{"formula": "Pt-Al compound Pt2Al3", "sg": "No. 164", "case": "r2SCAN structure", "xc": "r²SCAN + Boltzmann transport with a constant mean free path", "remark": "this method missed its lab check", "Hall carrier concentration nH at 295 K (from the magnitude of the mean RH) [×10²² cm⁻³]": 1.43, "Hall mobility μH at 295 K per nanometer of mean free path [cm2/V·s]": 2.53}
{"formula": "Nb5B6", "sg": "Cmmm", "case": "r2SCAN structure, axes a < c < b", "xc": "r²SCAN + Boltzmann transport with a constant mean free path", "remark": "this method missed its lab check", "Hall carrier concentration nH at 295 K (from the magnitude of the mean RH) [×10²² cm⁻³]": 2.17, "Hall mobility μH at 295 K per nanometer of mean free path [cm2/V·s]": 2.28}
{"formula": "K-Au-In compound KAu4In2", "sg": "No. 140", "case": "r2SCAN structure", "xc": "LAK + Boltzmann transport with a constant mean free path", "remark": "the same calculation in r2SCAN missed its lab check; so anisotropic that a polycrystal's value can lie far from the mean", "Hall carrier concentration nH at 295 K (from the magnitude of the mean RH) [×10²² cm⁻³]": 3.98, "Hall mobility μH at 295 K per nanometer of mean free path [cm2/V·s]": 0.862}
{"formula": "Rh3In2S2", "sg": "R-3m", "case": "r2SCAN structure", "xc": "r²SCAN + Boltzmann transport with a constant mean free path", "remark": "this method missed its lab check", "Hall carrier concentration nH at 295 K (from the magnitude of the mean RH) [×10²² cm⁻³]": 1.20, "Hall mobility μH at 295 K per nanometer of mean free path [cm2/V·s]": 2.54}
{"formula": "lithium zinc silicide (Li2ZnSi)", "sg": "No. 194", "case": "r2SCAN structure", "xc": "r²SCAN + Boltzmann transport with a constant mean free path", "remark": "this method missed its lab check; the bands' parts of the mean Hall coefficient nearly cancel, so unequal scattering could change even its sign; so anisotropic that a polycrystal's value can lie far from the mean", "Hall carrier concentration nH at 295 K (from the magnitude of the mean RH) [×10²² cm⁻³]": 0.948, "Hall mobility μH at 295 K per nanometer of mean free path [cm2/V·s]": 1.50}
{"formula": "yttrium palladium silicide (YPd2Si)", "sg": "No. 62", "case": "r2SCAN structure, axes c < b < a", "xc": "HSE06 + Boltzmann transport with a constant mean free path", "remark": "the same calculation in r2SCAN missed its lab check; so anisotropic that a polycrystal's value can lie far from the mean", "Hall carrier concentration nH at 295 K (from the magnitude of the mean RH) [×10²² cm⁻³]": 2.06, "Hall mobility μH at 295 K per nanometer of mean free path [cm2/V·s]": 0.973}
{"formula": "ZrIrSi", "sg": "Pnma", "case": "r2SCAN structure, axes b < a < c", "xc": "r²SCAN with spin–orbit coupling + Boltzmann transport with a constant mean free path", "remark": "the same calculation in r2SCAN missed its lab check; the mean Hall coefficient's sign depends on the scattering that is assumed", "Hall carrier concentration nH at 295 K (from the magnitude of the mean RH) [×10²² cm⁻³]": 11.2, "Hall mobility μH at 295 K per nanometer of mean free path [cm2/V·s]": 0.283}
{"formula": "Zr-Ag-In compound Zr5AgIn3", "sg": "No. 193", "case": "r2SCAN structure", "xc": "LAK + Boltzmann transport with a constant mean free path", "remark": "the same calculation in r2SCAN missed its lab check; so anisotropic that a polycrystal's value can lie far from the mean", "Hall carrier concentration nH at 295 K (from the magnitude of the mean RH) [×10²² cm⁻³]": 3.56, "Hall mobility μH at 295 K per nanometer of mean free path [cm2/V·s]": 0.957}